First-principles data

Hf4In3AlC2 [P-6m2] by r2SCAN+rVV10 -> volume 18.7 Å³ per atom